Simulation summary

At the r2SCAN+rVV10 level, C3H2AgN3O3 (P21/c) shows an Ag 4d PDOS per atom integrated over occupied states of 9.9, a band center ε_4d − E$_{VBM}$ of occupied Ag states of -1.38 eV, a C 2p PDOS per atom integrated over occupied states of 2.1, a band center ε_2p − E$_{VBM}$ of occupied C states of -5.45 eV, an O 2p PDOS per atom integrated over occupied states of 4.5 and a band center ε_2p − E$_{VBM}$ of occupied O states of -3.70 eV.

According to r2SCAN+U, FePdTeO6 (P42nm) has a Te 5p PDOS per atom integrated over occupied states of 1.3, a band center ε_5p − E$_{VBM}$ of occupied Te states of -7.08 eV, an O 2p PDOS per atom integrated over occupied states of 5.0 and a band center ε_2p − E$_{VBM}$ of occupied O states of -4.29 eV.

At the DFT (r2SCAN) level, orthorhombic CaMg$_7$Ag$_5$ (Imm2, orthorhombic) shows an Ag 4d PDOS per atom integrated over occupied states of 9.9 and a centroid of the occupied Ag 4d PDOS (E$_F$ = 0) of -5.21 eV.

According to DFT (r2SCAN), orthorhombic VAl (Pmma, orthorhombic) has a V 3d PDOS per atom integrated over occupied states of 4.0, a centroid of the occupied V 3d PDOS (E$_F$ = 0) of -1.72 eV, an Al 3p PDOS per atom integrated over occupied states of 2.4 and a centroid of the occupied Al 3p PDOS (E$_F$ = 0) of -3.68 eV.

At the DFT (r2SCAN) level, α-cadmium phosphide (P4$_2$/nmc, tetragonal) shows a Cd 4d PDOS per atom integrated over occupied states of 10, a band center ε_4d − E$_{VBM}$ of occupied Cd states of -8.80 eV, a P 3p PDOS per atom integrated over occupied states of 4.7 and a band center ε_3p − E$_{VBM}$ of occupied P states of -2.50 eV.

According to DFT (r2SCAN), tetragonal Hf$_{10}$NiSnSb$_4$ (I422, tetragonal) has a Hf 5d PDOS per atom integrated over occupied states of 3.2, a centroid of the occupied Hf 5d PDOS (E$_F$ = 0) of -1.94 eV, a Ni 3d PDOS per atom integrated over occupied states of 8.7, a centroid of the occupied Ni 3d PDOS (E$_F$ = 0) of -1.99 eV, a Sn 5s PDOS per atom integrated over occupied states of 1.2 and a centroid of the occupied Sn 5s PDOS (E$_F$ = 0) of -8.57 eV.

At the DFT (r2SCAN) level, Hf2ZrPd4As4 (Pm) shows an As 4s PDOS per atom integrated over occupied states of 1.5, a centroid of the occupied As 4s PDOS (E$_F$ = 0) of -12.07 eV, an As 4p PDOS per atom integrated over occupied states of 3.7 and a centroid of the occupied As 4p PDOS (E$_F$ = 0) of -4.16 eV.

According to r2SCAN+rVV10, monoclinic CuPO$_4$ (Cc, monoclinic) has a Cu 3d PDOS per atom integrated over occupied states of 9.0, a band center ε_3d − E$_{VBM}$ of occupied Cu states of -2.57 eV, a P 3p PDOS per atom integrated over occupied states of 1.0, a band center ε_3p − E$_{VBM}$ of occupied P states of -5.34 eV, an O 2p PDOS per atom integrated over occupied states of 4.9 and a band center ε_2p − E$_{VBM}$ of occupied O states of -3.27 eV.

At the DFT (r2SCAN) level, rhombohedral Y$_3$Ag$_2$Al$_7$ (R$\bar{3}$m, rhombohedral) shows an Y 4d PDOS per atom integrated over occupied states of 2.2, a centroid of the occupied Y 4d PDOS (E$_F$ = 0) of -1.93 eV, an Ag 4d PDOS per atom integrated over occupied states of 9.7, a centroid of the occupied Ag 4d PDOS (E$_F$ = 0) of -5.94 eV, an Al 3p PDOS per atom integrated over occupied states of 2.4 and a centroid of the occupied Al 3p PDOS (E$_F$ = 0) of -3.28 eV.

At the DFT (r2SCAN) level, orthorhombic K$_2$BaOsO$_5$ (Immm, orthorhombic) shows an O 2p PDOS per atom integrated over occupied states of 5.0 and a band center ε_2p − E$_{VBM}$ of occupied O states of -3.23 eV.

At the r2SCAN+rVV10 level, K3LaY2Se6 (C2/m) shows a K 3p PDOS per atom integrated over occupied states of 6.0, a band center ε_3p − E$_{VBM}$ of occupied K states of -12.99 eV, a La 5d PDOS per atom integrated over occupied states of 1.8, a La 4f PDOS per atom integrated over occupied states of 0.2, a band center ε_4f − E$_{VBM}$ of occupied La states of -0.81 eV and an Y 4d PDOS per atom integrated over occupied states of 1.7.

At the r2SCAN+rVV10 level, Cs6I3Cl2F (C2/m) shows a Cs 5p PDOS per atom integrated over occupied states of 6.0, a band center ε_5p − E$_{VBM}$ of occupied Cs states of -7.05 eV, an I 5p PDOS per atom integrated over occupied states of 5.7, a band center ε_5p − E$_{VBM}$ of occupied I states of -0.42 eV, a Cl 3p PDOS per atom integrated over occupied states of 5.8 and a band center ε_3p − E$_{VBM}$ of occupied Cl states of -1.49 eV.

According to DFT (r2SCAN), monoclinic Rb$_2$GeW$_3$O$_{12}$ (C2, monoclinic) has a Rb 4p PDOS per atom integrated over occupied states of 6.0, a band center ε_4p − E$_{VBM}$ of occupied Rb states of -8.83 eV, a Ge 4s PDOS per atom integrated over occupied states of 0.5, a band center ε_4s − E$_{VBM}$ of occupied Ge states of -7.69 eV, a Ge 4p PDOS per atom integrated over occupied states of 0.9 and a band center ε_4p − E$_{VBM}$ of occupied Ge states of -4.74 eV.

According to DFT (r2SCAN), monoclinic BaLu$_2$Si$_3$O$_{10}$ (P2$_1$/m, monoclinic) has a Si 3p PDOS per atom integrated over occupied states of 0.9, a band center ε_3p − E$_{VBM}$ of occupied Si states of -4.12 eV, an O 2p PDOS per atom integrated over occupied states of 5.1 and a band center ε_2p − E$_{VBM}$ of occupied O states of -2.41 eV.

At the r2SCAN+rVV10 level, monoclinic Ba$_2$PdNpS$_6$ (C2/m, monoclinic) shows a Ba 5p PDOS per atom integrated over occupied states of 6.0, a band center ε_5p − E$_{VBM}$ of occupied Ba states of -12.72 eV, a Pd 4d PDOS per atom integrated over occupied states of 8.6, a band center ε_4d − E$_{VBM}$ of occupied Pd states of -4.31 eV, a Np 6d PDOS per atom integrated over occupied states of 2.7 and a Np 5f PDOS per atom integrated over occupied states of 4.0.

At the DFT (r2SCAN) level, CdPa4O10 (I4/m) shows a Cd 4d PDOS per atom integrated over occupied states of 9.9, a centroid of the occupied Cd 4d PDOS (E$_F$ = 0) of -9.82 eV, a Pa 6d PDOS per atom integrated over occupied states of 1.4, a centroid of the occupied Pa 6d PDOS (E$_F$ = 0) of -6.76 eV, a Pa 5f PDOS per atom integrated over occupied states of 1.6 and a centroid of the occupied Pa 5f PDOS (E$_F$ = 0) of -3.92 eV.